r2SCAN+rVV10 predicts that the reaction Si3H8(g) → Si2H5* + SiH3* (dissociative adsorption; Si2H5 goes to the Ge rest atom and SiH3 to the Ge adatom) at an adatom and the nearest rest atom (bare Ge and bare Ge) on adatom-reconstructed clean Ge(111)-2×2 (slab model with a 1.66 nm² lateral cell) has a ΔZPE‡ (transition state minus adsorbed state) of -0.02 eV, a ΔZPE of the transition state relative to the separated reactants of -0.01 eV, a ΔE_ZPE of adsorption, prior to reaction of 0.01 eV and a zero-point vibrational energy (ZPVE) correction to the reaction energy of the product relative to the separated reactants of 0.03 eV.
r2SCAN+rVV10 predicts that the reaction O-H* + O-GeMe3* → (O)2GeMe2* + CH4 (later ligand exchange; following O-H* + GeMe4 → O-GeMe3* + CH4; the grafted Ge is bonded to one O of the surface) on a-SiO2 (4.1 OH/nm²) (simulation box cross-sectional area: 1.45 nm2) (remark: one patch of a glass that a learned potential made) has a ZPVE correction to the barrier of -0.05 eV and a ZPE change from reactants to separated products of -0.05 eV.
r2SCAN+rVV10 predicts that the etch step H2O2(g) → H2O (near the surface, with no covalent bond to it) + O (on the site's neighbour Si and a further Si), with the surface's Si-Si parted (the first reaction of H2O2 near the Si-Si back bond of (*Si)2(*SiH)SiH; biaxially strained by -2%) on (100) silicon with a 2×1 dimer reconstruction and every dimer atom singly H-terminated (simulation box with 1.14 nm² in-plane area) has a ΔZPE‡ (relative to the adsorbed state) of -0.08 eV, a ZPE(TS) − ZPE(separated reactants) of -0.04 eV and a ΔZPE_ads (before reaction) of 0.04 eV.